Computed values

With harmonic transition-state theory on rev-vdW-DF2, we obtain for the Ir(acac)3* → Ir(acac)2* + acac* step on iridium (111) bearing 3.7 adsorbed CH3 per nm² (1.61 nm² cell, acac: acetylacetonate) (remark: this method missed its lab check on clean surfaces' barriers; DFT didn't follow the whole path; may be too fast, as any rise to the separated fragments isn't counted) a log10 k_f(200 °C) in s⁻¹ of -1.9, a log10 k_f(300 °C) in s⁻¹ of 0.8 and a log10 k_f(400 °C) in s⁻¹ of 2.7.
With harmonic transition-state theory on rev-vdW-DF2, we obtain for the reaction MoO2I2* → MoO2I* + I* on Mo(321) precovered with 7.2 CO per nm² (1.11 nm² cell) (remark: this method missed its lab check on clean surfaces' barriers; the layer rearranges into a higher form than its reference, and a lower one may exist; it may split as it lands; the saddle has no imaginary mode on a rigid slab; the surface itself rearranges; may be too fast, as any rise to the separated fragments isn't counted) a log10 k_f(200 °C) in s⁻¹ of 11.3, a log10 k_f(300 °C) in s⁻¹ of 11.4 and a log10 k_f(400 °C) in s⁻¹ of 11.6.
Calculations on the reaction Co(acac)* → Co(CH3C(O)CC(CH3)O)* + H* on Co/Si-terminated CoSi2(110) (acac: acetylacetonate) with harmonic transition-state theory on RPBE//rev-vdW-DF2 (remark: the surface itself rearranges; DFT didn't follow the whole path) yield a log10 k_f(200 °C) in s⁻¹ of 8.0, a log10 k_f(300 °C) in s⁻¹ of 8.9, a log10 k_f(400 °C) in s⁻¹ of 9.6 and a base-10 logarithm of the per-site reverse rate constant in s⁻¹ at 300 °C and unit coverages of 6.2.
With harmonic transition-state theory on rev-vdW-DF2, we obtain for the reaction CpH* → (Cp)* + H* on Al/Cu-terminated η2-CuAl(001) (axes b < c < a) (remark: this method missed its lab check on barriers) a log10 k_f(200 °C) in s⁻¹ of 5.6, a log10 k_f(300 °C) in s⁻¹ of 7.0, a log10 k_f(400 °C) in s⁻¹ of 8.0, a base-10 logarithm of the per-site reverse rate constant in s⁻¹ at 300 °C and unit coverages of 6.4 and a reactive sticking coefficient at 300 °C (log10) of 0.0.
With harmonic transition-state theory on r2SCAN+rVV10//rev-vdW-DF2, we obtain for the bond scission step AlH(CH3)2* → Al(CH3)2* + H* on the Al/Ir-terminated (110) facet of IrAl decorated with Al adatoms at 3.9 nm⁻² (surface cell area 1.02 nm²) (remark: the same calculation in rev-vdW-DF2 missed its lab check on clean surfaces' barriers; it may split as it lands; no saddle was found on the path) a log10 k_f(200 °C) in s⁻¹ of 10.5, a log10 k_f(300 °C) in s⁻¹ of 11.2 and a log10 k_f(400 °C) in s⁻¹ of 11.8.
Calculations on Ti(CH3CH(CH3)O)4* → Ti(CH3CH(CH3)O)3* + CH3CH(CH3)O* on the Si/Ti-terminated Ti5Si3(0001) surface with harmonic transition-state theory on r2SCAN+rVV10//rev-vdW-DF2 (remark: the same calculation in rev-vdW-DF2 missed its lab check on barriers; run without spin, with rev-vdW-DF2's change with spin added; the program warned about an electronic state) yield a log10 k_f(200 °C) in s⁻¹ of 8.5, a log10 k_f(300 °C) in s⁻¹ of 9.3, a log10 k_f(400 °C) in s⁻¹ of 9.8, a base-10 logarithm of the per-site reverse rate constant in s⁻¹ at 300 °C and unit coverages of -6.6 and a reactive sticking coefficient at 300 °C (log10) of 0.0.
Calculations on the reaction HfHCpCl* → HfH(Cp)* + Cl* on Hf/N-terminated HfN(100) with harmonic transition-state theory on rev-vdW-DF2 (remark: this method missed its lab check on barriers) yield a log10 k_f(200 °C) in s⁻¹ of 3.1, a log10 k_f(300 °C) in s⁻¹ of 4.8, a log10 k_f(400 °C) in s⁻¹ of 6.0 and a base-10 logarithm of the per-site reverse rate constant in s⁻¹ at 300 °C and unit coverages of 8.9.
Calculations on the reaction (CH3)2NNH2* → CH3N(CH2)NH2* + H* on Rh(111) precovered with 7.9 NH per nm² (1.01 nm² cell) with harmonic transition-state theory on optB88-vdW//rev-vdW-DF2 (remark: the same calculation in rev-vdW-DF2 missed its lab check on clean surfaces' barriers; the barrier may be too high, as the path starts above the reactants' lowest state; may be too fast, as any rise to the separated fragments isn't counted) yield a log10 k_f(200 °C) in s⁻¹ of -1.4, a log10 k_f(300 °C) in s⁻¹ of 1.0, a log10 k_f(400 °C) in s⁻¹ of 2.7 and a log10(s_r) at 300 °C, with s_r the reactive sticking coefficient without blocking by the layer of -9.4.
Calculations on the reaction SiH3* → SiH2* + H* on Si/Ti-terminated C54-TiSi2(131) (axes a < b < c) with harmonic transition-state theory on rev-vdW-DF2 (remark: this method missed its lab check on barriers) yield a log10 k_f(200 °C) in s⁻¹ of 9.9, a log10 k_f(300 °C) in s⁻¹ of 10.6, a log10 k_f(400 °C) in s⁻¹ of 11.0 and a base-10 logarithm of the per-site reverse rate constant in s⁻¹ at 300 °C and unit coverages of 9.6.
With harmonic transition-state theory on optB88-vdW//rev-vdW-DF2, we obtain for the reaction CH2N* → HCN* + H* on Ru/Si-terminated CsCl-type RuSi(110) precovered with 14.4 Si per nm² (surface cell area 0.97 nm²) (remark: the same calculation in rev-vdW-DF2 missed its lab check on clean surfaces' barriers) a log10 k_f(200 °C) in s⁻¹ of -5.0, a log10 k_f(300 °C) in s⁻¹ of -1.8 and a log10 k_f(400 °C) in s⁻¹ of 0.5.
With harmonic transition-state theory on r2SCAN+rVV10//rev-vdW-DF2, we obtain for the reaction Ni(tmeda)Cl* + AlH3Cl* → NiH(tmeda)Cl* + AlH2Cl* on Al-terminated Ni2Al3(10-11) (tmeda: tetramethylethylenediamine) (remark: the same calculation in rev-vdW-DF2 missed its lab check on barriers; the barrier may be far too high, as the path may not begin at the reactant's lowest pose; only an estimate, as no saddle converged) a log10(k_f/s⁻¹) at 200 °C, per site at unit coverages of 6.1, a log10(k_f/s⁻¹) at 300 °C, per site at unit coverages of 7.3, a log10(k_f/s⁻¹) at 400 °C, per site at unit coverages of 8.2 and a base-10 logarithm of the per-site reverse rate constant in s⁻¹ at 300 °C and unit coverages of 7.7.
Calculations on the reaction Ni(tmeda)Cl2* → NiCl2* + tmeda* on Ni/Si-terminated NiSi(111) precovered with 2.6 Si per nm² (1.54 nm² cell, tmeda: tetramethylethylenediamine) with harmonic transition-state theory on optB88-vdW//rev-vdW-DF2 (remark: the same calculation in rev-vdW-DF2 missed its lab check on clean surfaces' barriers; an adsorbed state may be short-lived; the saddle has no imaginary mode on a rigid slab; the surface itself rearranges; DFT didn't follow the whole path; may be too fast, as any rise to the separated fragments isn't counted; further bonds break past the saddle) yield a log10 k_f(200 °C) in s⁻¹ of 6.5, a log10 k_f(300 °C) in s⁻¹ of 7.6 and a log10 k_f(400 °C) in s⁻¹ of 8.4.
With harmonic transition-state theory on RPBE//rev-vdW-DF2, we obtain for the reaction Ni(CO)4* → Ni(CO)3* + CO* on Ni-terminated δ-Ni2Si(100) (axes b < a < c) precovered with 3.8 CO per nm² (surface cell area 1.05 nm²) (remark: the layer rearranges into a higher form than its reference, and a lower one may exist; it may split as it lands; only an estimate, as no saddle converged; may be too fast, as any rise to the separated fragments isn't counted) a log10 k_f(200 °C) in s⁻¹ of 11.9, a log10 k_f(300 °C) in s⁻¹ of 12.0 and a log10 k_f(400 °C) in s⁻¹ of 12.1.
With harmonic transition-state theory on optB88-vdW//rev-vdW-DF2, we obtain for the reaction Ru(cymene)(tmm)* → Ru(CH2C(CH)CH2)(cymene)* + H* on Ru(0001) precovered with 10.1 H per nm² (1.59 nm² cell, cymene: p-cymene, tmm: trimethylenemethane) (remark: the same calculation in rev-vdW-DF2 missed its lab check on clean surfaces' barriers; the search may have missed a lower arrangement of the layer; may be too fast, as any rise to the separated fragments isn't counted) a log10 k_f(200 °C) in s⁻¹ of 10.9, a log10 k_f(300 °C) in s⁻¹ of 11.3 and a log10 k_f(400 °C) in s⁻¹ of 11.6.
With harmonic transition-state theory on rev-vdW-DF2, we obtain for the reaction Al(C2H5)2(Cp)* → Al(C2H5)(Cp)* + C2H5* on Al-terminated θ-CuAl2(001) (remark: this method missed its lab check on barriers; an adsorbate's ring lies on the surface, and has nearly left its metal) a log10 k_f(200 °C) in s⁻¹ of 10.2, a log10 k_f(300 °C) in s⁻¹ of 10.7 and a log10 k_f(400 °C) in s⁻¹ of 11.1.
Calculations on the reaction HCN* → CH* + N* on Si-terminated tetragonal WSi2(112) precovered with 14.5 Si per nm² (1.24 nm² cell) with harmonic transition-state theory on r2SCAN+rVV10//rev-vdW-DF2 (remark: the same calculation in rev-vdW-DF2 missed its lab check on clean surfaces' barriers; an adsorbed state may be short-lived; the surface itself rearranges; the search may have missed a lower arrangement of the layer) yield a log10 k_f(200 °C) in s⁻¹ of 11.7, a log10 k_f(300 °C) in s⁻¹ of 11.9 and a log10 k_f(400 °C) in s⁻¹ of 12.0.